formula	system	functional	remark	Arrhenius E_des for intact molecular desorption at 250 °C [eV]	log10 of the desorption prefactor of the molecularly adsorbed species in s⁻¹ at 250 °C	log10 of the rate coefficient for molecular desorption in s⁻¹ at 150 °C	log10 of the rate coefficient for molecular desorption in s⁻¹ at 250 °C	log10 of the rate coefficient for molecular desorption in s⁻¹ at 350 °C
amorphous SiO2 film surface with an areal OH density of 4.1/nm²	HfCl4 adsorbed on a full inhibitor layer of butyltrihydroxysilane (bound by Si(nBu)(OH)3 + H* → SiC4H11O2* + H2O; 2.8 per nm²), less one molecule per cell,, supercell area of 1.45 nm²	transition-state theory on r2SCAN+rVV10	not checked against measurements; one patch of a glass that a learned potential made; the slab has a lower form; with estimated vibrations	1.70	18.4	-1.9	2.0	4.7